First-principles data

We ran PBEsol on a neutral ruthenium-site vacancy (VRu) (next to 6 Al and 2 Ti) in tetragonal TiRu$_6$Al$_5$ [I4/mmm, #139] (simulation box of 24 atoms) (remark: doubtful) and found that its density of states within about 0.4 eV of the Fermi level is 0.646 states/eV per atom. We ran PBEsol on tetragonal Mg$_2$CdHgSe$_4$ [I-4, #82] and found that its theoretical band gap is 1.08 eV. When orthorhombic Li$_2$SOH$_2$ [Pmn2$_1$, #31] is calculated with AK13, the mean electronic relative permittivity is 2.492 and the long-wavelength refractive index (mean over directions) is 1.579. We ran PBEsol on the (1 0 0) monoclinic Hf$_2$CoSn surface [P2$_1$/m, #11] (5.4 Å slab) and found that its theoretical band gap is 0.00 eV. When the (1 1 0) tetragonal GaSnBi surface [I4mm, #107] (12.2 Å slab) is calculated with WC, the work function is 3.99 eV. When a substitutional yttrium impurity at the strontium site (YSr) (site 2 of 4) in triclinic ordered Sr$_{0.7}$Ca$_{0.3}$ [P-1, #2] (substituted fraction x = 1/21) is calculated with PBEsol, the density of states within about 0.4 eV of the Fermi level is 1.423 states/eV per atom. We ran LDA on a neutral zinc-site vacancy (VZn) in AlB2-type ScZn$_2$ (36-atom supercell, Sc-rich conditions) and found that its defect formation energy is 1.25 eV. When the (10-10) trigonal HfTaN$_2$ surface [P-3m1, #164] (7.7 Å slab) is calculated with HSE06, the density of states within about 0.2 eV of the Fermi level is 0.414 states/eV per atom.